amorphous SiO₂ surface carrying 4.1 × 10¹⁴ OH/cm², band of the symmetric C-H stretch of CH2 bonded to C and N (one mode per cell) at the reacting site after the step O-H* + (O)2Hf(NEtMe)2* → (O)3Hf(NEtMe)* + HNEtMe (earlier: Hf(NEtMe)4 binds at O-H and loses NEtMe as HNEtMe, then the grafted group loses NEtMe as HNEtMe to another O-H), slab model with a cell area of 1.5 nm² by r2SCAN+rVV10 (remark: one small patch, and a learned potential made the glass; the product may have lower forms) => mean length of the stretching bonds 1.100 Å, Cartesian force constant between the bond's two atoms (along the bond) 27.8 eV/Å²
OH/H-terminated Si(100)-(2×1) (one of each per dimer, all OH on the same side of the dimer row), band of the antisymmetric Mo-O stretch of O bonded to Mo (one mode per cell) at the reacting site after the step O-H* + O-MoO2Cl* → (O)2MoO2* + HCl (earlier: MoO2Cl2 binds at O-H and loses Cl as HCl), slab model with a cell area of 1.2 nm² by PBEsol (remark: the product may have lower forms) => mean length of the stretching bonds 1.707 Å
β-Si₃N₄(0001) surface terminated with 6.0 NH₂ and 6.0 NH per nm², band of the symmetric N-H stretch of weakly hydrogen-bonded NH2 bonded to Si (one mode per cell) at the reacting site after the step N-H* + N-Hf(NH2)3* → (N)2Hf(NH2)2* + NH3 (earlier: HfCl4 binds at N-H and loses Cl as HCl, then NH3 replaces the grafted group's Cl with NH2, releasing HCl (three times)), slab model with a cell area of 1.5 nm² by PBEsol (remark: the product may have lower forms) => mean length of the stretching bonds 1.021 Å
La₂O₃(0001) (hexagonal, hydroxylated, 10.0 OH/nm²), band of the O-H stretch of OH bonded to three La (7 modes per cell), slab model with a cell area of 1.2 nm² by r2SCAN+rVV10 (remark: one of several forms of this termination) => mean length of the stretching bonds 0.962 Å, Cartesian force constant between the bond's two atoms (along the bond) 49.9 eV/Å²
amorphous InGaZnO₄ surface carrying 6.9 × 10¹⁴ OH/cm², band of the symmetric Zn-O stretch of OH bonded to two Zn (one mode per cell) at the reacting site after the step O-H* + O-AlCl2* → (O)2AlCl* + HCl (earlier: AlCl3 monomer binds at O-H and loses Cl as HCl), slab model with a cell area of 1.2 nm² by r2SCAN+rVV10 (remark: one small patch, and a learned potential made the glass; other bonds also changed, which the equation doesn't show; the product may have lower forms) => mean length of the stretching bonds 1.974 Å, Cartesian force constant between the bond's two atoms (along the bond) 6.4 eV/Å²
hydroxyl-terminated α-Al₂O₃(0001) (15.3 μ-OH/nm²), band of the O-H stretch of hydrogen-bonded OH bonded to two Al (one mode per cell) at the reacting site after the step O-H* + RuCp2 → O-Ru(C5H5)* + CpH, slab model with a cell area of 1.4 nm² by PBEsol (remark: the product may have lower forms) => mean length of the stretching bonds 0.977 Å
hydroxyl-terminated monoclinic HfO₂(1̄11) with 2.3 terminal and 2.3 bridged OH per nm², band of the O-H stretch of OH bonded to Hf (one mode per cell) at the reacting site before the step O-H* + O-MoO2Cl* → (O)2MoO2* + HCl (earlier: MoO2Cl2 binds at O-H and loses Cl as HCl), slab model with a cell area of 1.3 nm² by PBEsol (remark: other bonds also changed, which the equation doesn't show) => mean length of the stretching bonds 0.972 Å
bare (110)-oriented Mo, band of the antisymmetric Mo-N stretch of NH2 bonded to two Mo (2 modes per cell) at the reacting site after the step N2H4 → NH2* + NH2* (N2H4 dissociates at its N-N bond), slab model with a cell area of 1.1 nm² by PBEsol (remark: the product may have lower forms) => mean length of the stretching bonds 2.160 Å
bare (111)-oriented Cu, band of the Mo-O stretch of O bonded to Mo (one mode per cell) at the reacting site after the step MoO2Cl2 → MoOCl2* + O*, slab model with a cell area of 0.9 nm² by r2SCAN+rVV10 (remark: the product may have lower forms) => mean length of the stretching bonds 1.661 Å, Cartesian force constant between the bond's two atoms (along the bond) 50.4 eV/Å²
H-terminated Si₀.₅Ge₀.₅(100)-(2×1) (one H per dimer atom), band of the N-C stretch of CH2 bonded to C and N (mixed with the C-C stretch of CH3 bonded to C; the lower in wavenumber of 2 such; one mode per cell) at the reacting site after the step Si-H* + Hf(NEtMe)4 → Si-Hf(NEtMe)3* + HNEtMe, slab model with a cell area of 1.2 nm² by r2SCAN+rVV10 (remark: one random arrangement of the alloy; the product may have lower forms) => mean length of the stretching bonds 1.457 Å, Cartesian force constant between the bond's two atoms (along the bond) 18.4 eV/Å², share of the named motion in the band 31 %
bare Ru(0001), band of the symmetric C-H stretch of CH2 bonded to C and Zn (one mode per cell) at the reacting site after the step ZnEt2 → ZnEt* + Et*, 1.0 nm² cell by PBEsol (remark: the product may have lower forms) => mean length of the stretching bonds 1.105 Å